rock-salt KBr (Fm-3m): theory against experiment

Electron mass: calculated: PBE+D3 0.391 m_e; optB88-vdW 0.383 m_e; PBE+D3(BJ)+SOC 0.391 m_e; r2SCAN+rVV10 0.39 m_e; r2SCAN+D3(BJ) 0.385 m_e; r²SCAN 0.389 m_e; GLLB-SC 0.435 m_e; GGA-PBEsol 0.371 m_e; GGA-PBE 0.391 m_e; SCAN 0.386 m_e; PBEsol+D3(BJ) 0.371 m_e; rSCAN 0.379 m_e; DFT-LDA 0.357 m_e; PBE+D3(BJ) 0.38 m_e | measured: 0.7 m_e (polaron mass, low temperature, cyclotron resonance); 0.71 m_e (rock salt, polaron mass)
Thermal expansion at 300 K: calculated: r²SCAN 35.27 10⁻⁶/K; DFT-LDA 31.5 10⁻⁶/K; GGA-PBEsol 39.66 10⁻⁶/K; PET-OMAD-S (machine-learned potential) 42.36 10⁻⁶/K; GGA-PBE 43.59 10⁻⁶/K | measured: 38.5 10⁻⁶/K (cubic, 300 K); 40 10⁻⁶/K (NaCl type)
Density: calculated: r²SCAN 2.739 g/cm³; HSE 2.666 g/cm³; vdW-DF-cx 2.75 g/cm³; GGA-PBE 2.62 g/cm³; r2SCAN+rVV10 2.83 g/cm³; GGA-PBEsol 2.806 g/cm³; r2SCAN0 2.75 g/cm³; optB86b-vdW 2.8 g/cm³; HSEsol 2.81 g/cm³ | measured: 2.7505 g/cm³ (298 K); 2.75 g/cm³ (NaCl type, 293 K, X-ray)